Computed values

DD-r2SCAN predicts that the (Al_{C} + H_{i}) complex in C in Fd-3m, cubic (overall spin moment 0 μB when the defect charge is 0, 1 μB when it is -1) (remark: the pair isn't bound at some charges; such values missed their lab check) has a relaxation energy in charge state 0, from the equilibrium geometry of charge state -1 of 1.77 eV.